Ta-Nb-Au compound TaNb2Au6 (space group R-3m), at p = 4 GPa
functional: HSE06 hybrid DFT
D(E) averaged from about 0.2 eV below to about 0.2 eV above EF: 0.212 states/eV per atom

trigonal silver dicyanamide (AgC2N3)
functional: r2SCAN+D4
remark: without LO-TO splitting
ω_max(Γ): 2407 cm⁻¹

hafnium rhenium boride (HfReB2) (space group Amm2)
functional: r2SCAN meta-GGA
atomic volume: 11.1 Å3/atom

VMo2AlC2 (space group P63/mmc)
functional: SevenNet-0 (machine-learned potential)
remark: without LO-TO splitting
ω_max(Γ): 627 cm⁻¹

Li4AgCl5 (space group R-3m)
functional: DFT-LDA
formation energy per atom: -1.71 eV per atom

Mg3MnO4 (space group Pm-3m)
functional: PBEsol+SOC
magnetic moment per atom: 0.00 μB/atom

KIF (space group I4/mmm)
functional: r2SCAN+SOC
atomic volume: 27.9 Å3/atom

Ni-Ga-Al compound NiGaAl (space group F-43m), at the lattice parameters of CuGaAl
functional: DFT (PBEsol)
remark: without LO-TO splitting
ω_max(Γ): 262 cm⁻¹

SnPb4S2Se3 (space group Imm2)
functional: HSE06 hybrid DFT
calculated E_gap: 0.54 eV

palladium silicide (Pd2Si3) (space group P63/mmc), +2.4% [0001] uniaxial strain
functional: r2SCAN+rVV10
D(E) averaged from about 0.2 eV below to about 0.2 eV above EF: 0.263 states/eV per atom
ΔE vs. the undeformed cell: 4.250 meV atom⁻¹
uniaxial stress (+ tensile, − compressive): 3.452 GPa

Heusler MnPd2Sn
functional: optPBE-vdW
D(E) averaged from about 0.2 eV below to about 0.2 eV above EF: 0.491 states/eV per atom
avg. Fermi velocity vF: 6.205 10⁵ m/s
electron spin polarization in an energy window around EF: -20.08 %
largest single-site spin moment (m_max): 3.895 μB
lab value: ordered moment = 4.2 μB (for Mn)

rock-salt TaC (space group Fm-3m), +4.5% uniaxial strain along [110], other dimensions held
functional: HSEsol
D(E) averaged from about 0.2 eV below to about 0.2 eV above EF: 0.261 states/eV per atom
avg. Fermi velocity vF: 11.43 10⁵ m/s
ΔE vs. the undeformed cell: 41.86 meV atom⁻¹
uniaxial stress (+ tensile, − compressive): 26.37 GPa